Computed values

Q: What does harmonic transition-state theory on RPBE//rev-vdW-DF2 give for the reaction CNH2* → CNH* + H* on Ru(10-15)?
A: The decadic logarithm of the forward rate coefficient in s⁻¹ at 200 °C is 5.2, the decadic logarithm of the forward rate coefficient in s⁻¹ at 300 °C is 6.6, the decadic logarithm of the forward rate coefficient in s⁻¹ at 400 °C is 7.6 and the log10 of the reverse rate constant in s⁻¹ at 300 °C, per site at unit coverages is -0.5.